DFT results

According to r2SCAN+rVV10, Sr4Ca3PbS8 (R-3m) has an average volume per atom of 25.5 Å3/atom.
At the r2SCAN level, a neutral Ir vacancy in Ir2Ga (P2/m) (Ir-rich) shows a formation energy E_f of 0.87 eV.
According to r2SCAN, Zr7WB16 (P6/mmm) has a volumetric mass density of 6.85 g/cc, a decomposition energy (negative if stable) of 40 meV/atom, a cohesive energy per atom of 7.06 eV atom⁻¹ and a DOS at the Fermi level of 0.14 per eV per atom.
At the r2SCAN level, MgCo2Zn (I4/mmm) shows a volumetric mass density of 6.61 g/cc, a cohesive energy per atom of 3.06 eV atom⁻¹ and a DOS at the Fermi level of 0.358 per eV per atom.
According to HSE06, ZnPSe2S (C2/m) has a calculated lowest direct bandgap of 2.88 eV, a volumetric mass density of 3.84 g/cc and a decomposition energy (negative if stable) of 11 meV/atom.
According to r2SCAN, a neutral Al vacancy in W2AlB2 (I-4m2) (Al-rich) has a formation energy E_f of 0.37 eV.
According to r2SCAN+rVV10, KMo2SbSe (P-6m2) has a G-modulus of 17 GPa and a Young's modulus of 43 GPa.
At the r2SCAN level, V2Mn (P-3m1) shows a volumetric mass density of 6.78 g/cc, a decomposition energy (negative if stable) of 70 meV/atom, a cohesive energy per atom of 4.25 eV atom⁻¹ and a DOS at the Fermi level of 0.88 per eV per atom.
According to r2SCAN, ZrTeO5 (C2/c) has a formation energy of -2.19 eV atom⁻¹.
At the r2SCAN+U level, a (0001) slab of MnPdTeO6 (P312) (on: cation) shows an Ead of H2O on a metal(loid) cation of -1.22 eV, an Ead of NH3 on a metal(loid) cation of -1.57 eV and an adsorption energy difference (H2O minus NH3) at a metal or metalloid cation site of 0.35 eV.
According to r2SCAN+rVV10, without spin-orbit coupling, over all directions, Ga2S3 (P-3c1) has an effective mass of electrons of 0.44 m0.
According to r2SCAN, AsS7 (P1) has a clamped-ion permittivity ε∞ computed with the r2SCAN functional of 4.83.
According to r2SCAN, with faces that a learned potential relaxed and DFT didn't, Hf3In2B4 (P-3m1) has a nanoparticle formation energy ΔEf at a size of 5 nm, using slab models relaxed only with a machine-learned interatomic potential of -0.548 eV atom⁻¹.
Measurements on MoBe12 (I4/mmm) find a density of 3.03 g/cm³ (X-ray density). At the r2SCAN level, MoBe12 (I4/mmm) shows a volumetric mass density of 3.11 g/cc, a decomposition energy (negative if stable) of -25 meV/atom, a cohesive energy per atom of 4.07 eV atom⁻¹ and a DOS at the Fermi level of 0.12 per eV per atom.
According to HSEsol, Mg5Cd24SnSe30 (C2) has a magnetic moment of 0.00 μ_B/atom.
According to HSE06, RbSnP (P63mc) has a calculated bandgap of 1.20 eV.
According to r2SCAN, MgNiSi (P4/nmm) has a volumetric mass density of 4.13 g/cc, a decomposition energy (negative if stable) of 45 meV/atom, a cohesive energy per atom of 4.06 eV atom⁻¹ and a DOS at the Fermi level of 0.49 per eV per atom.
According to r2SCAN, a (10-13) slab of Ac5RuS4 (P63/mmc) has a N2 adsorption energy ΔE_ads in the molecular state from r2SCAN of -2.72 eV.
According to r2SCAN, Ca2YB2N4Cl (P-3m1) has an average volume per atom of 16.1 Å3/atom.
At the r2SCAN level, B2CS (I-42d) shows a B0 of 220 GPa.
At the PBEsol level, Zn8B12O25 (P-43m) shows a B0 of 159 GPa.
According to HSE06, RbTaTeO6 (P-31c) has a calculated bandgap of 4.12 eV.
At the HSE06 level, Ca26RuC27Se9 (P3m1) shows a calculated electronic band gap Eg with SOC included of 1.80 eV, a volumetric mass density of 3.06 g/cc and a decomposition energy (negative if stable) of 124 meV/atom.
At the r2SCAN level, Cu3MoAsSe3 (Cmc21) (remark: another defect is cheaper) shows a minimum site-exchange energy of two unlike atoms of 2.55 eV.